First-principles data

| Compound | Case | Method | Remark | Result |
|---|---|---|---|---|
| interstitial F at the coincidence interface of Si-terminated CoSi2(111) with N-terminated WC-type TaN(0001) | one solute atom per 0.86 nm², matched at 7:12 surface cells, rotated by 10.9°, TaN strained by -2.2% and -2.2% | r2SCAN meta-GGA | not checked against measurements; an idealized interface, with no sites tried inside the TaN; a lower structure may exist; the clean interface may be only metastable | segregation energy at the most stable site, relative to an interstitial site in bulk CoSi₂ (negative = favourable) -3.02 eV |
| F_i at the CoSi₂(111)/Ru(0001) CSL interface (Si-terminated CoSi₂) | site: most stable interstitial, area per solute: 0.86 nm², matched surface cells: 7:13, rotation: 5.2°, Ru strain: 2% and 2% | r2SCAN meta-GGA | not checked against measurements; an idealized interface, with no sites tried inside the Ru | segregation energy relative to an interstitial site in bulk CoSi₂ (negative = favourable) -1.16 eV |
| interstitial N at the coincidence interface of Si-terminated CoSi2(111) with N-terminated wurtzite AlN(000-1) | area per solute 1.10 nm², supercell with 9:13 surface cells, rotation angle 13.9°, in-plane strains in AlN of 0.7% and 0.7% | r2SCAN meta-GGA | not checked against measurements; an idealized interface, with no sites tried inside the AlN | segregation energy at the most stable site, relative to an interstitial site in bulk CoSi₂ (negative = favourable) -2.32 eV |
| interstitial H at the Σ3 (112)[1-10] symmetric tilt grain boundary in fluorite CoSi2 | area per solute atom of 1.04 nm² | DFT (PBEsol) | not checked against measurements | segregation energy at the most stable site, relative to an interstitial site in bulk CoSi₂ (negative = favourable) -0.44 eV |
| interstitial O at the coincidence interface of Si-terminated CoSi2(111) with bcc Ta(110) | one solute atom per 1.22 nm², matched at 5:8 surface cells, rotated by 24.7°, Ta strained by 0.5% and -1.5% | RPBE | not checked against measurements; an idealized interface, with no sites tried inside the Ta | segregation energy at the most stable site, relative to an interstitial site in bulk CoSi₂ (negative = favourable) -2.59 eV |
| interstitial H at the coincidence interface of Si-terminated CoSi2(111) with two sheets of graphene | one solute atom per 1.10 nm², matched at 3:7 surface cells, rotated by 10.9°, graphene strained by 0.1% and 0.1% | r²SCAN+rVV10 | not checked against measurements; an idealized interface, with no sites tried inside the graphene | segregation energy at the most stable site, relative to an interstitial site in bulk CoSi₂ (negative = favourable) -1.40 eV |
| interstitial N at the coincidence interface of Si-terminated CoSi2(111) with β-Si3N4(0001) | area per solute 0.49 nm², supercell with 4:1 surface cells, rotation angle 0°, in-plane strains in Si₃N₄ of -1.2% and -1.2% | DFT (PBEsol) | not checked against measurements; an idealized interface, with no sites tried inside the Si3N4 | segregation energy at the most stable site, relative to an interstitial site in bulk CoSi₂ (negative = favourable) -1.67 eV |
| N_i at the CoSi₂(111)/Ti(0001) CSL interface (Si-terminated CoSi₂) | 0.86 nm² of interface per solute atom, supercell with 7:12 surface cells, rotation angle 10.9°, in-plane strains in Ti of -2.2% and -2.2% | RPBE | not checked against measurements; an idealized interface, with no sites tried inside the Ti; the partner has distorted; the interface was relaxed in a higher electronic state | segregation energy at the most stable site, relative to an interstitial site in bulk CoSi₂ (negative = favourable) -5.15 eV |